Calculated properties

Crystal & Space group & Functional & Formation energy from the elements [eV per atom] \\
\hline
Li2ZrF6 & P-31m & vdW-DF2 & -3.75 \\